DFT results

formula	system	method	remark	result
a-InGaZnO₄ at a low density of 4.75 g/cm³	In atom (bonded to 5 O at 2.08 to 2.20 Å), defect-free, quenched sample 1	r2SCAN with semicore states	such values missed their lab check, which had only other elements; a learned potential made the glass	nuclear quadrupole interaction constant C_Q(¹¹⁵In) 253 MHz
amorphous In-Ga-Zn oxide (In:Ga:Zn = 4:1:1)	In atom (with a share of the trapped electrons; neighbours O at 2.06, 2.10 and 2.16 Å; nearest metal In at 2.90 Å; 3.69 Å from the defect) at an O vacancy holding one H (charge -1; as H on metal; the missing O was bonded to 4 In; nearest metals In at 1.8 Å, In at 2.0 Å, In at 2.6 Å, In at 2.8 Å and In at 3.4 Å)	HSE06 on r2SCAN geometries	such values missed their lab check, which had only other elements; a learned potential made the glass; it may ionize in a larger cell; metals trap two of the electrons, and in HSE06 such forms are almost never as stable as charge +1	nuclear quadrupole interaction constant C_Q(¹¹⁵In) 119 MHz; η_Q 0.40
amorphous 2:1:1 indium-gallium-zinc oxide	In atom (bonded to 5 O; to 6 O without the defect; 2.43 Å from the defect) at an O vacancy (charge +2; the missing O was bonded to 3 In and 1 Zn; nearest metals In at 2.1 Å, In at 2.4 Å, Zn at 2.5 Å, In at 2.8 Å and Zn at 3.1 Å)	HSE06 on r2SCAN geometries	such values missed their lab check, which had only other elements; a learned potential made the glass; includes a lasting rearrangement of the glass; the sign means little, as η is near 1	nuclear quadrupole interaction constant C_Q(¹¹⁵In) 342 MHz
amorphous 3:1:2 indium-gallium-zinc oxide	In atom (bonded to 5 O; 3.65 Å from the defect) at interstitial H (charge -1; as a hydroxyl; nearest metals Zn at 2.3 Å, Zn at 2.5 Å, In at 2.6 Å, In at 2.6 Å and In at 2.9 Å)	LAK on r2SCAN geometries	such values missed their lab check, which had only other elements; a learned potential made the glass; it may ionize in a larger cell; metals trap two of the electrons, and in HSE06 such forms are almost never as stable as charge +1	nuclear quadrupole interaction constant C_Q(¹¹⁵In) 155 MHz
amorphous 10:1:1 indium-gallium-zinc oxide	In atom (bonded to 5 O at 2.04 to 2.22 Å), defect-free, quenched sample 4	HSE06 on r2SCAN geometries	such values missed their lab check, which had only other elements; a learned potential made the glass; the sign means little, as η is near 1	nuclear quadrupole interaction constant C_Q(¹¹⁵In) 148 MHz